Formula	Symmetry	Functional	Result
BaCoZnGa₂	P4/mmm	r2SCAN	CIE L* 78; redness (a*) 0.00; yellowness (b*) 1; chroma (C*ab) 1
LiSn(NH₂)₃	P2₁/c	r²SCAN+rVV10	effective mass of electrons at an angle of 19° to the normal of the ab plane 0.44 m_e; electron m* (∥ b) 1.3 m_e; electron effective mass in a direction tilted 19 degrees from the a axis 2.3 m_e
Ca₂FeTa₂O₈	C2/c	r²SCAN+U	electron effective mass me* at 5° from c 2.9 m_e; electron m* (∥ b) 4.2 m_e; effective electron mass at 5° to the a* axis 8.3 m_e
LaUTiO₆	P-31c	r²SCAN+U	electron density-of-states effective mass 16 m_e; conduction band effective density of states Nc at room temperature 1.7e+21 cm^-3; energy separation to the next conduction band of the same spin 0.00 eV; exchange splitting between the conduction band minima of the two spin channels 0.18 eV; hole density-of-states effective mass 30 m_e; Nv at room temperature 4.2e+21 cm^-3
Sr2GaSnBi	Pmmn	r²SCAN+rVV10	Vzz(Sr) 1.49 ×10²¹ V/m²; Sr quadrupolar asymmetry parameter ηQ 0.66; Sr NQCC (absolute value) 11.0 MHz; maximum strontium nuclear quadrupole resonance (NQR) frequency 1.77 MHz; Vzz(Ga) 10.6 ×10²¹ V/m²; Ga quadrupolar asymmetry parameter ηQ 0.35
BaFe2O4	P6322	r²SCAN+U	dNN(Fe–O) 1.84 angstrom; dNN(Ba–O) 2.87 angstrom
Ti₂Pd₂GaBi	I-42d	r2SCAN	linear pressure coefficient of Eg 6.2 meV/GPa; computed band gap volume deformation potential -0.77 eV; computed slope of the minimum direct gap vs. ln(V/V0) -0.77 eV; bulk modulus 123 GPa
Li₂NpN₂	P-3m1	r2SCAN	mean net atomic charge of Li from Bader analysis 0.85 e; mean net atomic charge of Np from Bader analysis 2.02 e; mean net atomic charge of N from Bader analysis -1.87 e
(NO₂)RhF₆	P2/m	r²SCAN+rVV10	V/N 12.2 Å³/atom
(NH4)2Ni(H2P2O7)2·2H2O	P-1	r²SCAN+U+rVV10	dNN(H–O) 0.98 angstrom; dNN(N–H) 1.03 angstrom; dNN(P–O) 1.50 angstrom; dNN(Ni–O) 2.04 angstrom
MgGa2Sn2	P4/mbm	r2SCAN	Sn 5p orbital occupancy per atom 2.4; normalized first moment of the occupied Sn 5p projected density of states about EF -3.25 eV
V₂IrSi₂	P4/mbm	r2SCAN	G 125 GPa; Young's modulus E 305 GPa; transverse contraction ratio 0.22; calculated density 8.43 g/cm³; bulk modulus 178 GPa; AU 0.13
Ba₅AgZn₂	I4/mcm	r2SCAN	closest Zn–Zn contact distance 2.46 angstrom; dNN(Ba–Zn) 3.43 angstrom; dNN(Ba–Ag) 3.62 angstrom
La₂Mg₄RuIr	Amm2	r2SCAN	V/N 23.1 Å³/atom
Y₃Ag₃TiSe₈	R-3m	r²SCAN+rVV10	VB1–VB2 splitting 0.00 eV
LaScNi₂Si₂	P-3m1	r2SCAN	La 5d contribution to N(EF) in states per eV per La atom 0.59; La 4f contribution to N(EF) in states per eV per La atom 0.062; Sc 3d contribution to N(EF) in states per eV per Sc atom 0.26; Ni 3d contribution to N(EF) in states per eV per Ni atom 0.40; Si 3p contribution to N(EF) in states per eV per Si atom 0.29
Sc₃CuZn	Cmcm	r2SCAN	plasma energy ħω_p 3.18 eV; root-mean-square Fermi velocity 3.39 ×10⁵ m/s; bulk resistivity × electron mean free path 17.8 ×10⁻¹⁶ Ω m²; minimum plasma energy ħω_p 0.92 eV; maximum Drude plasma frequency 3.87 eV; product of bulk resistivity and mean free path (ρ0λ) along the optimal axis 12.3 ×10⁻¹⁶ Ω m²
AcScTeO₆	P312	r2SCAN	hole effective mass in the ab plane 6.5 m_e; effective hole mass along the crystallographic c axis 3.8 m_e
CsYMgSe₃	Cmcm	r²SCAN+rVV10	avg. Bader vol. (Cs) 38.6 Å^3; avg. Bader vol. (Y) 15.3 Å^3; avg. Bader vol. (Mg) 6.3 Å^3; avg. Bader vol. (Se) 41.8 Å^3
NaGa₂PaCl₈	P2/m	r²SCAN+rVV10	Ga 4s orbital occupancy per atom 1.9; VBM-referenced center of mass of the occupied Ga 4s partial DOS -2.65 eV; Ga 4p orbital occupancy per atom 0.9; Pa 6d orbital occupancy per atom 2.5; Pa 5f orbital occupancy per atom 1.6; VBM-referenced center of mass of the occupied Pa 5f partial DOS -3.05 eV
CaGaNbO5	C2/c	r2SCAN	mh* at 6° from [101] 1.8 m_e; mh* at 12° from [10−1] 3.6 m_e; mh* (∥ b) 6.7 m_e
Zr₃NiIr₂Zn₂Al	Amm2	r2SCAN	Vzz(Ni) 2.61 ×10²¹ V/m²; Ni quadrupolar asymmetry parameter ηQ 0.70; Ni NQCC (absolute value) 10.2 MHz; maximum nickel nuclear quadrupole resonance (NQR) frequency 5.51 MHz; Vzz(Zn) 1.66 ×10²¹ V/m²; Zn quadrupolar asymmetry parameter ηQ 0.41
SrMnCl₅	C2/c	r²SCAN+U+rVV10	m*h (∥ [101]) 0.61 m_e; mh* at 4° from [10−1] 15 m_e; mh* (∥ b) 27 m_e
C₉H₉CuNO₂S	P-1	r²SCAN+rVV10	mean net atomic charge of N from Bader analysis -0.72 e; mean net atomic charge of H from Bader analysis 0.05 e; mean net atomic charge of Cu from Bader analysis 1.02 e; mean net atomic charge of C from Bader analysis 0.15 e; mean net atomic charge of O from Bader analysis -0.94 e; mean net atomic charge of S from Bader analysis -0.22 e